orthorhombic BeNaS3V (Cmcm, no. 63) / r2SCAN / electron effective mass mn* (density of states): 2.7 m_0 / conduction-band effective DOS at room temperature: 1.1e+20 cm⁻³ / separation between the lowest conduction band and the next one of the same spin: 0.83 eV / hole effective mass mh*: 1.8 m_0 / mh* (DOS): 4.5 m_0 / 300 K effective density of valence-band states NV: 2.4e+20 cm⁻³
orthorhombic GeIn2Pd8 (Immm, no. 71) / r2SCAN / unscreened intraband plasma energy: 4.88 eV / smallest principal value of unscreened ħω_p: 4.11 eV / plasmonic figure of merit −ε′/ε″ at 633 nm: 0.55 / solar absorptance αs (opaque): 34 % / daylight transmission at 10 nm thickness: 29 % / width of the hyperbolic region: 0.00 eV